{"formula": "tetragonal scandium monogermanide (ScGe)", "sg": "#141", "case": "(101) facet, 7.6 Å slab", "xc": "HSE06", "work function φ [eV]": 2.73}
{"formula": "monoclinic Ti4Ta2C5", "sg": "#12", "case": "(110) facet, 4.4 Å slab", "xc": "PBEsol", "work function φ [eV]": 3.20}
{"formula": "TiCo2Al2", "sg": "I4mm", "case": "(100) surface, 11.2 Å film", "xc": "r2SCAN+rVV10", "work function φ [eV]": 3.89}
{"formula": "Ta5Mo4Co", "case": "film, in (110) orientation,, approximately 9 Å thick, with Ru on the outermost Co sites", "xc": "HSE06", "remark": "doubtful", "work function φ [eV]": 4.77}
{"formula": "Rh5Ni", "case": "film, in (110) orientation,, approximately 8 Å thick, {100} in cubic notation, with platinum replacing the outermost nickel", "xc": "HSE06", "work function φ [eV]": 5.33}
{"formula": "rhombohedral AgSnBi", "sg": "#166", "case": "(11-20) facet, 9.0 Å slab", "xc": "r2SCAN", "work function φ [eV]": 4.47}
{"formula": "AgCuIn2Bi2", "sg": "F222", "case": "(110) surface, 9.7 Å film", "xc": "HSEsol", "work function φ [eV]": 4.23}
{"formula": "tetragonal Ru2Ir3Zn", "sg": "#123", "case": "(101) facet, 13.1 Å slab", "xc": "PBEsol", "work function φ [eV]": 4.73}
{"formula": "GeSbTe3", "case": "Se_Sb defect in a sheet, sublattice concentration 1/8", "xc": "PBEsol", "work function φ [eV]": 4.82}
{"formula": "monoclinic Au3Ag4", "sg": "#12", "case": "(001) facet, 12.5 Å slab", "xc": "PBEsol", "work function φ [eV]": 4.58}
{"formula": "D0a NbPt3", "case": "(100) facet, 9.1 Å slab", "xc": "HSE06", "work function φ [eV]": 5.00}
{"formula": "PdGa3", "case": "(100) film, about 8 Å thick", "xc": "HSE06", "work function φ [eV]": 3.98}
{"formula": "rhombohedral HfTiN2", "sg": "#166", "case": "(11-20) facet, 4.6 Å slab", "xc": "r2SCAN", "work function φ [eV]": 3.31}
{"formula": "tetragonal LaRu2GeP", "sg": "#107", "case": "(100) facet, 6.2 Å slab", "xc": "HSE06", "work function φ [eV]": 3.98}
{"formula": "monoclinic Sr4Cu2Al3", "sg": "#12", "case": "(110) facet, 7.8 Å slab", "xc": "HSEsol", "work function φ [eV]": 2.48}
{"formula": "Fe4CoAl", "case": "film, in (110) orientation,, approximately 8 Å thick, with Ga on the outermost Al sites", "xc": "AM05", "work function φ [eV]": 4.58}
{"formula": "triclinic Au3Ag2In2", "sg": "#2", "case": "(001) facet, 13.2 Å slab", "xc": "r2SCAN", "work function φ [eV]": 4.00}
{"formula": "monoclinic CaVAs2O8", "sg": "#12", "case": "(100) facet, 12.0 Å slab", "xc": "PBEsol", "work function φ [eV]": 6.69}
{"formula": "CeCu2Si2", "sg": "I4/mmm", "case": "(100) surface, 4.0 Å film", "xc": "r2SCAN", "work function φ [eV]": 3.84}
{"formula": "Hf3C2", "sg": "R-3m", "case": "(11-20) surface, 6.5 Å film", "xc": "HISS", "work function φ [eV]": 3.23}
{"formula": "MnNi3Ga", "case": "film, in (110) orientation,, ~8 Å thick, indexed on the ordered crystal's axes", "xc": "PBEsol", "work function φ [eV]": 4.62}
{"formula": "ScZr2Bi", "sg": "Cmcm", "case": "(010) surface, 10.4 Å film", "xc": "HSE06", "work function φ [eV]": 2.84}
{"formula": "cubic In2Ge", "sg": "#225", "case": "(110) facet, 7.2 Å slab", "xc": "PBEsol", "work function φ [eV]": 4.17}
{"formula": "orthorhombic HfPd6Zn5", "sg": "#65", "case": "(010) facet, 6.0 Å slab", "xc": "PBEsol", "work function φ [eV]": 4.57}
{"formula": "HfCo2Al5", "sg": "I4/mmm", "case": "(100) surface, 3.9 Å film", "xc": "r2SCAN", "work function φ [eV]": 4.33}
{"formula": "tetragonal TiNi4Al5", "sg": "#123", "case": "(110) facet, 6.0 Å slab", "xc": "PBEsol", "work function φ [eV]": 4.57}
{"formula": "tetragonal Au4Cu4Sn", "sg": "#87", "case": "(001) facet, 8.7 Å slab", "xc": "vdW-DF2", "work function φ [eV]": 5.01}
{"formula": "DyTiGe", "case": "film, in (001) orientation,, approximately 8 Å thick, with Lu on the outermost Dy sites", "xc": "r2SCAN", "work function φ [eV]": 2.97}
{"formula": "D022 WNi3", "case": "(100) facet, 8.9 Å slab", "xc": "optB86b-vdW", "work function φ [eV]": 5.09}
{"formula": "tetragonal IrAu8", "sg": "#139", "case": "(110) facet, 12.2 Å slab", "xc": "r2SCAN", "work function φ [eV]": 5.12}
{"formula": "Au6AgIn2", "case": "film, in (100) orientation,, thickness: approx. 9 Å", "xc": "r2SCAN", "work function φ [eV]": 4.48}
{"formula": "orthorhombic Sc2SbSe", "sg": "#62", "case": "(100) facet, 16.9 Å slab", "xc": "r2SCAN+rVV10", "work function φ [eV]": 4.26}